Sc2TcGe2 (P4/mbm), element: Tc, at: Z by r²SCAN, harmonic => root-mean-square displacement of Tc along one axis at 0 K by r2SCAN 0.0379 Å, root-mean-square displacement of Tc along one axis at 298 K by r2SCAN 0.083 Å